When a surface Ru atom (bonded to 9 Ru, and to Hf of the adsorbate; level with the adsorbate-free surface's top heavy atom; one of 2 alike) beside reacted HfCp2Cl2 (split into C10H10ClHf (on Ru) and Cl (on Ru)) on pristine Ru(0001) (adsorbed at a surface density of 0.99 × 10¹⁴ per cm²) is calculated with RPBE ΔSCF on r2SCAN+rVV10 geometries (remark: its lab check passed, but had no case like this; other products may be lower), the binding energy Eb of the ruthenium 3d5/2 level with respect to the Fermi energy after calibration to one experimental line is 279.54 eV and the Ru 3d5/2 chemical shift referenced to the substrate's own Ru 3d5/2 line is -0.46 eV.